First-principles data

vdW-DF-cx predicts that NiO2 (P6_3mc) ((0001) biaxial strain, ε = -1.5%) (remark: doubtful: it relaxed to a cell whose proportions differ from the given one's by over 8%) has an E(ε) − E(0) of 5.343 meV/atom and an avg. in-plane stress (+ = tension) of -6.190 GPa. PET-OMAD-S+D3(BJ) (machine-learned potential) predicts that cuprite (Cu2O) (biaxially strained by +3% in the (110) plane, cell otherwise fixed) has an E(ε) − E(0) of 17.92 meV/atom and an avg. in-plane stress (+ = tension) of 7.128 GPa. r2SCAN+rVV10 gives In4AlP4Sb (Imm2) (uniaxial [010] strain of +1.5%) an E(ε) − E(0) of 1.620 meV/atom and a uniaxial stress (+ tensile, − compressive) of 1.324 GPa. SevenNet-l3i5 (machine-learned potential) gives hexagonal Pd2Ge (+3.6% shear, axes [0001] and [11-20]) an E(ε) − E(0) of 2.900 meV/atom and a τ of 1.664 GPa. r²SCAN predicts that RbLiCd3O4 (Cm) (under uniaxial strain of +1% in the [010] direction, other dimensions fixed) has an E(ε) − E(0) of 0.544 meV/atom and a uniaxial stress (+ tensile, − compressive) of 1.107 GPa. MACE-MPA-0+D3(BJ) (machine-learned potential) predicts that In3Ga5P2As6 (R3m) (+1.6% biaxial strain in the (0001) plane) has an E(ε) − E(0) of 4.912 meV/atom and an avg. in-plane stress (+ = tension) of 1.969 GPa. PET-MAD-S 1.6 (machine-learned potential) predicts that Zr3C2 (P-3m1) (-0.75% biaxial strain in the (11-20) plane) has an E(ε) − E(0) of 1.447 meV/atom and an avg. in-plane stress (+ = tension) of -1.950 GPa. r²SCAN predicts that K4Cu4SeS3 (Imm2) ((010) biaxial strain, ε = -1.2%) has an E(ε) − E(0) of 3.091 meV/atom and an avg. in-plane stress (+ = tension) of -1.899 GPa.